DFT results

Task: estimate the PET-OMAD-S (machine-learned potential) result for MgHfB$_4$ (space group Pmmm, no. 47).
Answer: B$_0$ 195 GPa

Task: estimate the DFT (PBEsol) result for Al$_3$P$_2$As (space group C222, no. 21).
Answer: B$_0$ 82 GPa

Task: estimate the DFT (PBEsol) result for IrCu (space group P-6m2).
Answer: B$_0$ 266 GPa

Task: estimate the PET-MAD-S 1.6 (machine-learned potential) result for TaNb$_2$Ge$_6$ (space group C222, no. 21).
Answer: B$_0$ 139 GPa

Q: What does EAM (force field) give for L12 Pd$_3$Au?
A: The B$_0$ is 182 GPa.

Task: estimate the r2SCAN meta-GGA result for h-WO$_3$ (space group P6/mmm, no. 191).
Answer: B$_0$ 194 GPa
In the lab, WO3 (P21/c) shows a bulk modulus of 27 GPa.

Task: estimate the MACE-MPA-0 (machine-learned potential) result for Nb$_2$Si$_3$C$_5$ (space group R3m, no. 160).
Answer: B$_0$ 174 GPa

Task: estimate the DFT (PBEsol) result for WMo$_2$Si$_6$ (space group C222, no. 21).
Answer: B$_0$ 226 GPa

Q: What does MACE-MPA-0 (machine-learned potential) give for MgNiCr2O8 (space group C2/m)?
A: The B$_0$ is 64 GPa.

Q: What does PET-OMat-S (machine-learned potential) give for Mg$_2$La$_{12}$InPb (space group P1, no. 1)?
A: The B$_0$ is 31 GPa.

Task: estimate the PET-OMat-S (machine-learned potential) result for Ti$_{12}$BCSi$_4$ (space group P$\bar{6}$2m, no. 189).
Answer: B$_0$ 148 GPa

Task: estimate the DFT (PBEsol) result for Ag$_2$NiSn (space group P4/nmm, no. 129).
Answer: B$_0$ 119 GPa

Task: estimate the DFT (PBEsol) result for ZrGeSi$_4$N$_8$ (space group F$\bar{4}$3m, no. 216).
Answer: B$_0$ 259 GPa

Task: estimate the DFT (PBEsol) result for CoAu$_3$Cu$_2$Sn$_6$ (space group P$\bar{3}$m1, no. 164).
Answer: B$_0$ 99 GPa

Task: estimate the PET-OMat-S (machine-learned potential) result for In5GaAs6 (space group Cm).
Answer: B$_0$ 50 GPa

Task: estimate the MACE-MPA-0 (machine-learned potential) result for NaLiTa2O6 (space group R3).
Answer: B$_0$ 103 GPa

Task: estimate the SevenNet-l3i5 (machine-learned potential) result for InGaAl2O6 (space group Cm).
Answer: B$_0$ 151 GPa

Q: What does PET-MAD-S 1.6 (machine-learned potential) give for TiPtSi2 (space group Pmn21)?
A: The B$_0$ is 158 GPa.

Q: What does MACE-MPA-0+D3(BJ) (machine-learned potential) give for In$_3$NPAs (space group Cm, no. 8)?
A: The B$_0$ is 76 GPa.

Task: estimate the EAM (force field) result for WMoAl10 (space group P312).
Answer: B$_0$ 69 GPa

Task: estimate the PET-OMAD-S (machine-learned potential) result for InGaAsBi (space group R3m).
Answer: B$_0$ 44 GPa

Q: What does MACE-MPA-0 (machine-learned potential) give for Ag$_6$AsPS$_8$ (space group Pm, no. 6)?
A: The B$_0$ is 46 GPa.

Task: estimate the MACE-MPA-0 (machine-learned potential) result for Mo2WO9 (space group Cmmm).
Answer: B$_0$ 153 GPa

Task: estimate the MACE-MPA-0 (machine-learned potential) result for HoScSb$_2$ (space group R$\bar{3}$m, no. 166).
Answer: B$_0$ 64 GPa